First-principles data

compound & symmetry & system & functional & remark & result \\
\hline
Au$_{4}$GaSn & R3, no. 146 & - & GGA-PBEsol & - & calculated bandgap energy 0.00 eV \\
CsCl-type FeAl & - & under biaxial strain of -0.8% in the (001) plane & r²SCAN & - & magnetic moment 0.40 μ_B/atom \\
Hf$_{2}$CN & R$\bar{3}$m, no. 166 & under biaxial strain of -1% in the (0001) plane & PET-MAD-S 1.6 (machine-learned potential) & - & volume per atom 11.9 Å³/atom \\
AlAs & Cmcm, no. 63 & - & GFN1-xTB (tight binding) & doubtful & energy difference ΔE with respect to the zincblende phase -92.22 meV/atom \\
MoSSe & P$\bar{6}$m2, no. 187 & under biaxial strain of +2% in the (0001) plane & GFN1-xTB (tight binding) & doubtful: it relaxed to a cell whose proportions differ from the given one's by over 8% & energy relative to the unstrained structure 7.818 meV/atom; ⟨σ$_{∥}$⟩ (tension positive) 3.193 GPa \\
GeSi$_{3}$O$_{8}$ & Immm, no. 71 & strained +1.5% in shear between [010] and [001] & AM05 & - & electron effective mass 0.40 m₀ \\
HfCo$_{2}$Cu & P3m1, no. 156 & - & GGA-PBEsol & - & volume per atom 13.4 Å³/atom \\
RbYOTe & Pmm2, no. 25 & - & GGA-PBEsol & - & volume per atom 32.6 Å³/atom \\